First-principles data

Compound & Space group & Method & Surface energy [J/m2] \\
\hline
monoclinic GeSiB₅ (203̄) surface & C2/m, #12 & r2SCAN+rVV10 & 2.6 \\